| crystal | case | method | remark | result |
|---|---|---|---|---|
| amorphous In-Zn-O with In:Zn = 1:1 | O atom (bonded to 1 In and 3 Zn; 3.05 Å from the defect) at an O vacancy holding one H (charge +1; as H on metal; the missing O was bonded to 1 In and 3 Zn; nearest metals Zn at 1.7 Å, In at 2.2 Å, Zn at 2.4 Å, Zn at 2.5 Å and In at 3.3 Å) | HSE06 on r²SCAN geometries | such values missed their lab check; a learned potential made the glass | ¹⁷O quadrupole coupling constant (C_Q) -2.42 MHz |
| product complex for the gas-phase abstraction reaction PtF6 + SiH3 → PtF5 + SiH3F | doublet | PW6B95-D3(BJ)//ωB97X-D3(BJ) | not checked against measurements; strong spin-orbit coupling is left out | enthalpy relative to the separated reactants at 298 K -532.3 kJ/mol |
| the reaction CCC* → C2* + C* on Ni-terminated δ-Ni2Si(100) (axes b < a < c) | - | r²SCAN+rVV10//rev-vdW-DF2 | the same calculation in rev-vdW-DF2 missed its lab check; the surface itself rearranges | activation energy from the adsorbed reactant 1.43 eV |
| diamond cubic elemental silicon | (B_Si + Pt_Si) complex, charge 0, spin 1/2, about C3v symmetry, nucleus: B with 3 Si at 2.06 to 2.07 Å and 1 Pt at 2.16 Å, part of the defect and with the most spin | r²SCAN on HSE06 geometries | in a test radical the isotropic part was over 25% off the all-electron value | isotropic hyperfine parameter a for ¹¹B 36.5 MHz; b(¹¹B) (A∥ = a + 2b) 15.7 MHz |
| the (221)[1-10] symmetric tilt grain boundary in rutile SnO2 | - | HSE06 | not checked against measurements | interfacial energy of the grain boundary 1.700 J m-2 |
| a-InGaZnO4 obtained at a quenching rate of 270 K ps⁻¹ | Zn atom (bonded to 4 O; 4.00 Å from the defect) at an O vacancy holding two H (charge 0; as two H on metals; the missing O was bonded to 1 In, 1 Ga and 2 Zn; nearest metals Ga at 1.8 Å, Zn at 2.0 Å, In at 2.2 Å, Zn at 2.3 Å and In at 3.6 Å) | r²SCAN | not checked against measurements; a learned potential made the glass; with the core hole its sign may differ | ΔEB(Zn 1s, initial state) with respect to the pristine-film Zn average -0.42 eV; Zn 1s binding energy shift in the initial-state approximation, relative to the same atom without the defect 0.03 eV |
| single Al adatom on a pseudomorphic Al monolayer on Ru(0001) | - | r²SCAN+rVV10 | this method missed its lab check on metal adatoms; the added element's arrangement is assumed | energy change on adsorbing an isolated atom on the surface (negative if bound) -2.736 eV |
| vapor-phase AlH2(SH) splitting into neutral AlH2 and SH fragments | - | r²SCAN-D4//ωB97X-D3(BJ) | not checked against measurements | bond cleavage energy at 0 K 4.00 eV |
| amorphous In-Ga oxide (In:Ga = 1:5) | In atom (with a share of the trapped electrons; neighbours O at 2.16, 2.19, 2.48 and 2.56 Å; nearest metal Ga at 2.61 Å; 1.82 Å from the defect) at an O vacancy holding one H (charge -1; as H on metal; the missing O was bonded to 3 Ga; nearest metals Ga at 1.6 Å, In at 1.8 Å, Ga at 2.1 Å, Ga at 3.1 Å and Ga at 3.4 Å) | r²SCAN ΔSCF | not checked against measurements; a learned potential made the glass; metals trap two of the electrons, and in HSE06 such forms are almost never as stable as charge +1; without the cell's charged background, about 0.2 eV higher per unit of positive charge | In 3d core-level binding energy shift relative to the In average in the defect-free film -0.62 eV |
| 2H-MoSe2 (P63/mmc) with Br on 6.25% of the Se sites (2.0×10²¹ cm⁻³) | bulk layered crystal, periodic array of neutral dopants, at the undoped r2SCAN+rVV10 lattice | r²SCAN on r²SCAN+rVV10 geometries | not checked against measurements | spin-orbit-induced change in the band-filling energy EF − Ec of the undoped host at equivalent rigid-band electron doping -0.002 eV |
| the reaction cyclo[CH(SiH2)CHCHCHCH]* → (Cp)* + SiH2* on Si-terminated Mo3Si(110) | - | r²SCAN+rVV10//rev-vdW-DF2 | the same calculation in rev-vdW-DF2 missed its lab check | activation energy from the adsorbed reactant 0.29 eV |
| Al(N(CH3)3) adsorbed on Rh(111) precovered with 9.9 AlCl per nm² | 1.01 nm² cell | rev-vdW-DF2 | an adsorbed state may be short-lived | Al–N bond length in the adsorbate 2.11 Å; length of the longest C-N bond within the adsorbed species 1.50 Å |